formula	symmetry	case	method	remark	result
gas-phase oxidative addition Rh(EtCp) + SiH2Cl2 → Rh(SiH2Cl)(EtCp)Cl	-	-	ωB97M-V//ωB97X-D3(BJ)	this method missed its lab check on transition metals' reaction enthalpies	H(products) − H(reactants) at 298 K -166.3 kJ/mol; free enthalpy of reaction ΔrG at 100 °C and 1 bar -95.5 kJ/mol; free enthalpy of reaction ΔrG at 200 °C and 1 bar -75.6 kJ/mol; free enthalpy of reaction ΔrG at 300 °C and 1 bar -55.7 kJ/mol; free enthalpy of reaction ΔrG at 400 °C and 1 bar -35.9 kJ/mol
trigonal Al3Ni2	P-3m1	chemical (antisite) disorder, long-range atomic order 0.90, ordered limit 1, random limit 0	PBEsol	-	theoretical density 4.85 g/cm3; (V − V_perfect)/V_perfect at equal number of lattice sites (uncertainty ≥ 0.5 pp) 1.0 %
formation of CHCHC* and H* from CH2CHC* on the Mo/N-terminated β-Mo2N(001) slab	-	-	harmonic transition-state theory on r2SCAN+rVV10//rev-vdW-DF2	the same calculation in rev-vdW-DF2 missed its lab check on barriers	log10 of the site-normalized backward rate constant in s⁻¹ at unit coverages, 300 °C 5.6
T-phase (P4mm) PbTiO3 (001) layer between two grounded Pt (001) contacts	-	17 cation planes thick, ending in PbO, fcc Pt strained to fit the film, abrupt single-domain model, with Sr in place of all the outermost cations at its top interface, polarized toward the top interface	TASK on r2SCAN+rVV10 geometries	not checked against measurements; carriers spilled into the film in r2SCAN+rVV10, so barriers and fields reflect a pinned band edge, not the interface	electron barrier shift ΔΦe at the upper interface (nonstoichiometric minus stoichiometric) -1.38 eV
amorphous In-Ga oxide (In:Ga = 3:1)	-	O atom (neighbours Ga at 1.92 Å (which has 5 O), In at 2.11 Å (6 O), In at 2.14 Å (6 O), In at 2.63 Å (6 O); 2.02 Å from the defect) at an O vacancy (charge +1; the missing O was bonded to 3 In and 1 Ga; nearest metals Ga at 1.7 Å, In at 1.9 Å, In at 2.4 Å, In at 3.2 Å and Ga at 3.4 Å)	r²SCAN	not checked against measurements; a learned potential made the glass; it may ionize in a larger cell; this form is never the stable one in HSE06	Fermi contact coupling A_iso of ¹⁷O -45.1 MHz; principal value of A(¹⁷O) with the smallest magnitude -37.7 MHz; intermediate-magnitude ¹⁷O A-tensor principal component -37.8 MHz; ¹⁷O hyperfine tensor eigenvalue of greatest magnitude -59.6 MHz
isolated neutral O–K diatomic system	-	lowest state found, classical two-body scattering using the repulsive portion of V(R), COM collision energy	scalar-relativistic PBE0	not checked against measurements	momentum-transfer cross section at 100 eV 2.07 Å²; momentum-transfer cross section at 300 eV 1.22 Å²; momentum-transfer cross section at 1000 eV 0.546 Å²; momentum-transfer cross section at 3000 eV 0.216 Å²
gas-phase dissociative electron attachment e⁻ + Ni(MeCp)(OH) → Ni(OH)⁻ + MeCp	-	-	B2GP-PLYP-D3(BJ)//ωB97X-D3(BJ)	not checked against measurements; a ground state's spin is unsure	thermochemical onset at 0 K 2.61 eV
reaction 2 Ir(CH2CHCH2)(CO)3(g) + 11 AlH3(N(CH3)3)(g) → Ir2Al9(s) + 2 AlH2(CH2CHCH2)(g) + 11 N(CH3)3(g) + 6 CO(g) + 29/2 H2(g)	-	-	optB88-vdW//rev-vdW-DF2	this method missed its lab check, putting depositions too far uphill	reaction energy (electronic) 1.22 eV; ΔG_rxn (200 °C, each gas at 1 bar) -12.11 eV; ΔG_rxn (300 °C, each gas at 1 bar) -14.66 eV; ΔG_rxn (400 °C, each gas at 1 bar) -17.22 eV
slab of Si(110) whose top-layer atoms are each capped with one H	-	etch step (*Si)(*SiH)2SiH + HBr(g) → (*SiH)2SiHBr + *SiH (HBr breaking the Si-Si back bond), supercell cross-section 1.25 nm²	rev-vdW-DF2//r2SCAN+rVV10	not checked against measurements	adsorption energy E_ads before reaction (negative = exothermic) -0.16 eV; reaction energy ΔEr (product relative to isolated reactants) -0.44 eV
gaseous OsF3⁻	-	quintet, anion of: osmium trifluoride	ωB97X-D3(BJ)	-	Hirshfeld charge on Os 0.08 e; minimum Hirshfeld charge on a single F atom -0.40 e; maximum F partial atomic charge (Hirshfeld) -0.34 e; spin population (Hirshfeld) of the osmium atom 3.45; minimum Hirshfeld spin population on any F atom 0.16; most positive spin population of an individual fluorine atom from Hirshfeld analysis 0.24
orthorhombic Al4Sr10Si6O	Immm	r2SCAN-relaxed structure, a < b < c	r²SCAN	-	ballistic conductance per unit area across the (111) plane 0.117 ×10¹⁵ S/m²
cubic BAs	F-43m	Co on B's site, charge -1, 3 unpaired electrons	r²SCAN	-	Co displacement from the ideal lattice site 0.00 Å